We ran r²SCAN on the 193Ir Mössbauer spectrum of SrIr3Sn2 [P6/mmm] and found that its nuclear quadrupole splitting of Ir is 1.25 mm/s, its EFG V_zz (Ir) is 8.10 ×10²¹ V/m² and its asymmetry parameter of the electric field gradient at Ir is 0.07.
We ran HSE06 on Yb2SnTaO6 [C2/m] and found that its computed energy gap is 0.25 eV.
When Cu1 O1 S1 Y1 [P4/nmm, no. 129] is calculated with r²SCAN with spin–orbit coupling, the intrinsic Seebeck coefficient at 900 K is -688 uV/K.
When Cm B4C(010) on R-3m Ca2AsI(10-14) is calculated with r²SCAN+rVV10, the interfacial dipole is 1.60 eV.
We ran HSE06 on Hf-site Nb in Cu2 Hf1 Se1 Te2 [C2/m, no. 12] and found that its acceptor ionization energy (0/-1) is 0.74 eV and its (0/-1) CTL below the CBM is 0.15 eV.
When Ge4 Ir3 Pt1 [Pm, no. 6] is calculated with r²SCAN, the EFG V_zz (Pt) is 19.6 ×10²¹ V/m² and the asymmetry parameter of the electric field gradient at Pt is 0.70.
We ran r²SCAN with spin–orbit coupling on Fe7P4 [P-6m2] and found that its MCA constant is -0.18 MJ/m³ and its magnetocrystalline anisotropy energy is -0.020 meV per magnetic atom.
When Pd1 Rh2 Sr8 [P-1, no. 2] is calculated with r²SCAN, the EFG V_zz (Rh) is -3.54 ×10²¹ V/m², the asymmetry parameter of the electric field gradient at Rh is 0.32, the EFG V_zz (Pd) is -4.34 ×10²¹ V/m², the asymmetry parameter of the electric field gradient at Pd is 0.92, the Pd quadrupolar coupling magnitude is 69.3 MHz and the highest NQR transition frequency for Pd is 18.6 MHz.
We ran HSE06 with spin–orbit coupling on electrons in Ba1 In2 La2 S7 [Pbam, no. 55] and found that its maximum PF/τ at room temperature is 2.7 ×10¹⁰ W/(m K² s).
We ran r²SCAN+rVV10 on P2 Sb1 Sr5 [I4/mcm, no. 140] and found that its magnetic moment is 0.00 μ_B/atom.
When O2 Pd1 Rb3 [Pnnm, no. 58] is calculated with r²SCAN+rVV10, the average net Bader charge per Rb atom is 0.78 e, the average net Bader charge per Pd atom is 0.05 e and the average net Bader charge per O atom is -1.20 e.
When Co2 Pd1 Ta2 [P4/mbm, no. 127] is calculated with r²SCAN, the mean-field ordering temperature is 207 K and the magnon bandwidth is 267 meV.
When Sr2Ir [C2/m] is calculated with r²SCAN, the EFG V_zz (Ir) is 4.73 ×10²¹ V/m², the asymmetry parameter of the electric field gradient at Ir is 0.95, the Ir quadrupolar coupling magnitude is 93.4 MHz and the highest NQR transition frequency for Ir is 53.3 MHz.
When the 193Ir Mössbauer spectrum of BaCa2Ir [Cmcm] is calculated with r²SCAN+rVV10, the nuclear quadrupole splitting of Ir is -2.23 mm/s, the EFG V_zz (Ir) is -14.0 ×10²¹ V/m² and the asymmetry parameter of the electric field gradient at Ir is 0.46.
We ran LDA on Fe2 O9 Se3 [P6_3/m, no. 176] and found that its magnetic moment is 0.14 μ_B/atom.
We ran r²SCAN with HSE06 band edges on La on Ba's site in Ba2YTaO6 [Fm-3m] (in the growth that favours it most) (remark: further charges may be stable; The perfect crystal gains by a distortion that a defect or a carrier set off in another calculation, so it is probably unstable at 0 K, and these numbers are for the undistorted form) and found that its energy of defect formation with the Fermi level at the gap centre is -0.94 eV.